Simulation summary

Ca3Fe2Zr2SiO12(110) surface (I41/acd) by r2SCAN meta-GGA → surface energy 1.67 J/m2
Mg6TiO8(211) surface (Fm-3m) by r2SCAN+rVV10 → surface energy 2.24 J/m2